First-principles data

With DD-RSH-CAM with spin-orbit coupling, we obtain for GaN2P (Pc) a theoretical bandgap energy of 3.8 eV. Calculations on KO12Th2V3 (I41/a) with HSE06 yield a theoretical bandgap energy of 4.4 eV. Calculations on Mg2Sb (F-43m) with r2SCAN yield a theoretical density of 3.61 g/cm3, an energy relative to competing phases of 340 meV/atom, an energy of cohesion of 2.08 eV/atom and a DOS at the Fermi level of 0.47 per eV per atom. With r2SCAN+rVV10, we obtain for Pt3Rb2Te4 (Fmmm) a theoretical density of 7.54 g/cm3, an energy relative to competing phases of 32 meV/atom and an energy of cohesion of 4.00 eV/atom. With PBEsol, we obtain for AgLuPb (P63mc) an ω_log of 8.2 meV and a λep⟨(ħω)²⟩ of 13 meV². With r2SCAN+rVV10, we obtain for Cr2HgO8Zn (P-1) a theoretical density of 5.15 g/cm3, an energy relative to competing phases of 41 meV/atom and an energy of cohesion of 4.27 eV/atom. Calculations on SrPt2P2 (I4/mmm) with r2SCAN yield a theoretical density of 10.00 g/cm3, an energy relative to competing phases of 248 meV/atom, an energy of cohesion of 4.79 eV/atom and a DOS at the Fermi level of 0.36 per eV per atom. Calculations on GeLa3Tl4 (I4/mcm) with a learned potential, quasi-harmonic to first order, on a structure that the potential relaxed and DFT didn't yield an αc (300 K, MLIP) of 12.7 ppm/°C. With optB86b-vdW, we obtain for rock-salt BrK (Fm-3m) a net spin moment of 0.0 μB per atom. With phonons at Γ and the response to a field (r2SCAN), we obtain for tetragonal inverse spinel Mg2O4Sn (temperature: 300, bands: hse06, carriers: electrons, doping: 19) a static dielectric constant used in AMSET of 8.0 and a ħω_po of 78 meV. Calculations on GaAl4 (Cmcm) with PBEsol yield an E_f of 0.0 eV/atom. With r2SCAN, we obtain for Y2Ni2Sn (Immm) a volume of 20 A^3/atom. Calculations on wolframite-type O4ScTa (temperature: 300) with r2SCAN yield a largest principal value of the r2SCAN BTE lattice thermal conductivity tensor at 300 K of 12.03 W/m-K, a directionally averaged lattice thermal conductivity κl at 300 K for a monoisotopic composition (Peierls–Boltzmann equation, r2SCAN) of 9.54 W/m-K, a Γ_4ph/Γ_total of heat-carrying phonons at 300 K (r2SCAN, BTE) of 3 % and a r2SCAN BTE mean free path Λ50 at 50% thermal conductivity accumulation at 300 K of 43.3 nm. With r2SCAN, averaged at 300 K, we obtain for HgO6Sr2W (C2/m) an avg. mh* of 0.81 m_e. With r2SCAN+rVV10, we obtain for AgI2Li (P-4m2) a volume of 33 A^3/atom. Calculations on SrAl2As2 (R-3m) with HSE06 yield a theoretical minimum direct band gap of 1.26 eV. With r2SCAN+D4, we obtain for Li2BrCl (R-3m) a volume of 18 A^3/atom. With r2SCAN, we obtain for RuSiY (Pnma) a volume of 18 A^3/atom. With r2SCAN, we obtain for Nb2C (Pnma) a net spin moment of 0.0 μB per atom. Calculations on AlC2Zr3 MAX phase (P63/mmc) with r2SCAN yield a net spin moment of 0.0 μB per atom. With HSE06, we obtain for BiO2Tl (P2) a theoretical bandgap energy of 2.5 eV. With r2SCAN+rVV10, we obtain for BaS2Sn (P21/c) a theoretical density of 4.62 g/cm3, an energy relative to competing phases of -15 meV/atom and an energy of cohesion of 4.49 eV/atom. In the lab, BaS2Sn (P21/c) shows a density of 4.65 g/cm³ (monoclinic, calculated from X-ray cell). Calculations on As2Ba3NbOSb (Pnma) with HSE06 yield a theoretical bandgap energy of 1.4 eV. Calculations on CuLiS3Zr (Cmc21) with HSE06 yield a theoretical minimum direct band gap of 1.42 eV.